Calculated properties

With a mean-field microkinetic model on RPBE//rev-vdW-DF2 (worse than guessing on published processes), we obtain for two-step thermal ALD of Ru on Ru(0001), with a Ru(C5H4Et)2 dose followed by an O$_{3}$ dose (doses: 10 Pa for 2 s then 100 Pa for 10 s, with 5 s purges) (remark: this model missed its lab check; the model has no sink for the precursor's carbon, so any that stays limits growth; no growth of Ru, with solid RuO2 favoured; that may be false, as this functional puts deposition too far uphill) a net Ru loading per cycle at T = 100 °C of 0.00 atoms/nm², a net Ru loading per cycle at T = 200 °C of 0.00 atoms/nm² and a net Ru loading per cycle at T = 300 °C of 0.00 atoms/nm².